First-principles data

We ran HSEsol on FrAg3S2 (P-3m1) and found that its theoretical band gap is 2.9 eV.